formula; symmetry; system; functional; remark; result
Au2Hf; I4/mmm; neutral gold antisite on the hafnium site, 27-atom simulation cell; DFT (PBEsol); -; density of states within about 0.4 eV of the Fermi energy 0.326 states/eV per atom
In2CuCo; P6/mmm; -; r2SCAN+rVV10; -; "density of states within about 0.4 eV of the Fermi energy 0.358 states/eV per atom; spin polarization around the Fermi energy -26.40 %; largest atomic spin magnetic moment 1.632 μB"
ZnTi4; I4/mmm; neutral vacant titanium site (next to 12 Ti), 25-atom simulation cell; DFT-LDA; -; density of states within about 0.4 eV of the Fermi energy 1.270 states/eV per atom
AgPd2Sr5; Fmmm; -; HISS; -; density of states within about 0.4 eV of the Fermi energy 0.504 states/eV per atom
InSc2MgN; P4/mmm; neutral scandium antisite on the magnesium site, 30-atom simulation cell; r2SCAN meta-GGA; -; density of states within about 0.4 eV of the Fermi energy 0.245 states/eV per atom
Co2B; I4/mcm; rhenium substituting for cobalt, site fraction 1/16; HSE06 hybrid DFT; -; "density of states within about 0.4 eV of the Fermi energy 0.168 states/eV per atom; spin polarization around the Fermi energy 9.99 %; total magnetization of the cell 23.97 μB; largest atomic spin magnetic moment 1.860 μB"
Ir3VY2; R-3m; -; r2SCAN-L; -; density of states within about 0.4 eV of the Fermi energy 0.591 states/eV per atom
InPd4Ca2Sb3; P-4m2; neutral palladium antisite on the calcium site, 30-atom simulation cell; r2SCAN+SOC; -; density of states within about 0.4 eV of the Fermi energy 0.468 states/eV per atom
Pd2Ge; I4/mmm; neutral Pd vacancy, 24-atom cell; DFT (PBEsol); -; density of states within about 0.4 eV of the Fermi energy 0.386 states/eV per atom
ZnFe4Ti; F-43m; neutral vacant iron site, 24-atom simulation cell; r2SCAN+rVV10; doubtful; "density of states within about 0.4 eV of the Fermi energy 0.695 states/eV per atom; spin polarization around the Fermi energy -41.59 %; total magnetization of the cell 28.94 μB; largest atomic spin magnetic moment 2.613 μB"
Al2GaY8; P-1; -; r2SCAN+D3(BJ)-ATM; -; density of states within about 0.4 eV of the Fermi energy 0.953 states/eV per atom
In3La9N2; P-3m1; tin substituting for indium (site 2 of 2), site fraction 1/6; r2SCAN meta-GGA; -; density of states within about 0.4 eV of the Fermi energy 0.834 states/eV per atom
PtLaBN; P4/nmm; zirconium substituting for lanthanum, site fraction 1/8; r2SCAN+SOC; -; density of states within about 0.4 eV of the Fermi energy 0.283 states/eV per atom
AuCuO2; I4122; lead substituting for gold, site fraction 1/8; HISS; doubtful: the cell isn't fully relaxed; density of states within about 0.4 eV of the Fermi energy 0.226 states/eV per atom
Co4Zr3Hf3Sc4; P-1; -; r2SCAN meta-GGA; -; "density of states within about 0.4 eV of the Fermi energy 1.060 states/eV per atom; mixing energy relative to Sc2Zr3Co2 and Sc2Hf3Co2 in the C2/m structure 0.876 meV/atom"
ZnPd6Mo; P4/mmm; neutral zinc antisite on the molybdenum site, 32-atom simulation cell; WC; -; density of states within about 0.4 eV of the Fermi energy 0.691 states/eV per atom
VMoSr4O8; Cmmm; -; v2-sregTM; -; "density of states within about 0.4 eV of the Fermi energy 0.255 states/eV per atom; spin polarization around the Fermi energy 68.67 %; largest atomic spin magnetic moment 1.276 μB"
CoZr2Si; Pmc21; neutral vacant zirconium site (next to 4 Co and 3 Si), 32-atom simulation cell; DFT (PBEsol); -; density of states within about 0.4 eV of the Fermi energy 0.924 states/eV per atom
Ti3Sc; P63/mmc; neutral titanium self-interstitial, 24-atom simulation cell; vdW-DF3-opt1; -; density of states within about 0.4 eV of the Fermi energy 1.288 states/eV per atom
AlHf6As2; P-62m; -; DFT (PBEsol); -; "density of states within about 0.4 eV of the Fermi energy 0.380 states/eV per atom; polycrystalline shear modulus in the Voigt-Reuss-Hill approximation 73.52 GPa; modulus of elasticity (Hill average) 187.2 GPa; C11 241.1 GPa; C12 96.76 GPa; C13 94.52 GPa"
ThSi2-type YSi2; -; lead substituting for yttrium, site fraction 1/10; HSE06 hybrid DFT; -; density of states within about 0.4 eV of the Fermi energy 0.338 states/eV per atom
TiNbZnSn; Pmmm; -; r2SCAN meta-GGA; -; density of states within about 0.4 eV of the Fermi energy 0.481 states/eV per atom
Pd5ScTe; P4/mmm; -; DFT (PBEsol); -; density of states within about 0.4 eV of the Fermi energy 0.371 states/eV per atom
eta2-AlCu; C2/m; Pd substituting for Cu (site 2 of 3), 1 in 15; r2SCAN meta-GGA; -; density of states within about 0.4 eV of the Fermi energy 0.192 states/eV per atom